At the CCSD(T)//ωB97X-D3(BJ) level, the gas-phase dissociative ionization e⁻ + SnMe3(OSiH3) → SnMe3⁺ + SiH3O + 2 e⁻ (remark: not checked against measurements) shows a thermodynamic threshold energy at 0 K of 10.88 eV.